{"compound": "B20 MnSi", "space_group": "P2_13", "system": "+3% biaxial strain in the (111) plane", "observed": "unstrained MnSi (P213): saturation moment per atom 0.2 μB (below Curie temperature)", "method": "DFT (PBE)", "net magnetic moment μ [Bohr magnetons per atom]": 0.50}
{"compound": "CdGeS2", "space_group": "I4/mcm", "system": "+1.5% uniaxial strain along [001]", "method": "PBE+D3(BJ)", "total DOS at the Fermi energy [states/eV per atom]": 0.368, "strain-induced change in total energy [meV per atom]": 1.778, "uniaxial normal stress (compression negative) [GPa]": 1.516}
{"compound": "AgCu2Sn", "space_group": "R3m", "system": "at 4 GPa", "method": "DFT (PBEsol)", "calculated band-gap energy [eV]": 0.00}
{"compound": "InFe3Ga2O9", "space_group": "Cmcm", "method": "PBE+U", "a-axis length [Å]": 9.810, "unit cell dimension b [Å]": 5.668, "c-axis lattice parameter [Å]": 12.22}
{"compound": "Sc3AlB2N6", "space_group": "Cm", "system": "on the lattice of Ga3AlB2N6", "method": "rev-vdW-DF2", "remark": "doubtful", "orientationally averaged effective hole mass (harmonic average) [m_0]": 2.247}
{"compound": "HfC", "space_group": "P63/mmc", "system": "started as NiAs type", "observed": "HfC (NaCl type, Fm-3m): Debye temperature 461 K (298 K, diffraction, X-ray Debye-Waller factors)", "method": "r2SCAN meta-GGA", "longitudinal sound velocity v_l (polycrystalline) [km s⁻¹]": 5.923, "isotropic aggregate V_S [km s⁻¹]": 3.490, "elastic Debye temperature θ_D [K]": 486.5}
{"compound": "HgFeAl4Se8", "space_group": "F-43m", "method": "DFT (PBEsol)", "a-axis length [Å]": 10.68, "mass density [g/cm³]": 5.434, "mean distance to the closest neighbouring atom [Å]": 2.508, "shortest Hg nearest-neighbour distance [Å]": 2.572, "maximum first-shell bond length around mercury [Å]": 2.572}
{"compound": "AuBe5-type HfNi5", "system": "+1.5% uniaxial strain along [110]", "method": "DFT (PBE)", "electronic DOS in a window of about ±0.2 eV centered on the Fermi energy [states/eV per atom]": 1.141, "strain-induced change in total energy [meV per atom]": 1.955, "uniaxial normal stress (compression negative) [GPa]": 3.353}
{"compound": "D022-TiGa3", "space_group": "I4/mmm", "system": "+1.6% biaxial strain in the (100) plane", "method": "PET-OMat-S (machine-learned potential)", "strain-induced change in total energy [meV per atom]": 3.651, "average of the two in-plane principal stresses (tension taken as positive) [GPa]": 2.354}
{"compound": "VMoGeSi3", "space_group": "Amm2", "system": "at 1.5 GPa", "method": "DFT (PBEsol)", "electronic DOS in a window of about ±0.2 eV centered on the Fermi energy [states/eV per atom]": 0.365}
{"compound": "MoCSi", "space_group": "I4mm", "system": "-0.8% biaxial strain in the (001) plane", "method": "PET-OMat-S (machine-learned potential)", "strain-induced change in total energy [meV per atom]": 1.340, "average of the two in-plane principal stresses (tension taken as positive) [GPa]": -1.220}
{"compound": "WC", "space_group": "P6_3/mmc", "system": "at 10 GPa", "method": "DFT (PBE)", "electronic DOS in a window of about ±0.2 eV centered on the Fermi energy [states/eV per atom]": 0.276}